How well do first-principles methods describe ZnAl2Se4 (Fd-3m)?

Density
- calculated, hybrid DFT (HSE06): 4.86 g/cm³
- calculated, HSE06+D3: 5.07 g/cm³
- calculated, DFT (PBEsol): 4.914 g/cm³
- calculated, DFT (PBE): 4.729 g/cm³
- calculated, DFT (r2SCAN): 4.87 g/cm³
- calculated, r²SCAN+rVV10: 4.92 g/cm³
- expt.: 4.84 g/cm³ (spinel, high-pressure phase, made at 4.5 GPa and 400 C, X-ray density)

Lattice constant a
- calculated, DFT (PBE): 10.69 Å
- calculated, DFT (PBEsol): 10.55 Å
- expt.: 10.61 Å (spinel, metastable high-pressure phase)